DFT results

Mg2VI6 (P-31m) | vdW-DF2 | formation energy -1.2 eV/atom
Ti₂GeC (R3m, rhombohedral) | RPA@r2SCAN | formation energy -0.8 eV/atom
RhIrScMg (F4̄3m, cubic) | RPA@r2SCAN | formation energy -0.8 eV/atom
Ti2InGa (P4/mmm) | DFT (PBEsol) | formation energy -0.4 eV/atom
Zr₄Se₇S (Cm, monoclinic) | rVV10 | formation energy -1.4 eV/atom
CaGa2Se4 (P-42m) | DFT (PBEsol) | formation energy -0.9 eV/atom
LaCu3Ge (Cm) | BEEF-vdW | formation energy -0.3 eV/atom
NbAu2 (I4/mmm) | BLYP | formation energy -0.1 eV/atom
Li₅LuF₈ (I4̄m2, tetragonal) | DFT (PBEsol) | formation energy -3.2 eV/atom
InPt₄Ba (F4̄3m, cubic) | PET-OMat-S (machine-learned potential) | formation energy -0.5 eV/atom
GaInMn₆C₂ (Fm3̄m, cubic) | DFT (PBEsol) | formation energy -0.1 eV/atom
HfWZn4 (F-43m) | hybrid DFT (HSE06) | formation energy 0.0 eV/atom
AuNi₂La₃ (P4/mmm, tetragonal) | hybrid DFT (HSE06) | formation energy -0.4 eV/atom
AlHg₂CuTe₄ (Cm, monoclinic) | MACE-MPA-0 (machine-learned potential) | formation energy -0.2 eV/atom
MgYCuAsP (Cm) | MACE-MPA-0 (machine-learned potential) | formation energy -0.9 eV/atom
Cu5Si (P-62m) | optB88-vdW | formation energy 0.0 eV/atom
Cu₁₀NiCo (C2/m, monoclinic) | mBEEF | formation energy 0.0 eV/atom
Sn₂Pb₂Ca₃SrO₁₂ (P1, triclinic) | DFT (r2SCAN) | formation energy -2.2 eV/atom
NbAlSn₂O₆ (Pmm2, orthorhombic) | OFR2 (remark: doubtful: it includes the strain energy of another functional's geometry) | formation energy -2.2 eV/atom
Ta2MoAlN2 (P4/nmm) | DFT (r2SCAN) | formation energy -0.8 eV/atom
Zn8S5Te3 (P3m1) | DFT (LDA) (remark: doubtful: it includes the strain energy of another functional's geometry) | formation energy -0.5 eV/atom
CdZnCaBa (F4̄3m, cubic) | vdW-DF-cx | formation energy -0.2 eV/atom
GaAl₄P₄As (Imm2, orthorhombic) | hybrid DFT (HSE06) (remark: doubtful: it includes the strain energy of another functional's geometry) | formation energy -0.7 eV/atom
Al₂Ni (Cmcm, orthorhombic) | PET-OMat-S (machine-learned potential) | formation energy -0.4 eV/atom
AgScTe₂ (P3̄m1, trigonal) | DFT (PBEsol) | formation energy -0.8 eV/atom
AlAg₂Pd₂ (I4/mmm, tetragonal) | DFT (PBEsol) | formation energy -0.5 eV/atom
YC₃O₆H₃ (R3m, rhombohedral) | DFT (LDA) (remark: doubtful: it includes the strain energy of another functional's geometry) | formation energy -1.7 eV/atom
ZnHf4InC2 (P-6m2) | DFT (r2SCAN) | formation energy -0.7 eV/atom
AuPd₂V (Fmmm, orthorhombic) | hybrid DFT (HSE06) | formation energy -0.5 eV/atom
Al₃CuCa₃Si₂ (P6̄2m, hexagonal) | WC (remark: doubtful: it includes the strain energy of another functional's geometry) | formation energy -0.4 eV/atom
RbBrCl2 (P63/mmc) | PET-MAD-S 1.6 (machine-learned potential) | formation energy -1.2 eV/atom; vs lab value: RbBrCl2 (phase not stated): formation enthalpy = -116.2 kcal/mol (298 K)
quaternary Heusler SnNiCoMn | DFT (LDA) | formation energy 0.0 eV/atom